## Na2LaReN4 (space group C2)
GGA-PBEsol results
onset of strong absorption (10 per μm): 2.322 eV
reflectance at 589 nm: 27.12 %
refractive index at 589 nm: 3.164
extinction coefficient at 589 nm: 0.163
refractive index at 193 nm: 2.222
extinction coefficient at 193 nm: 1.751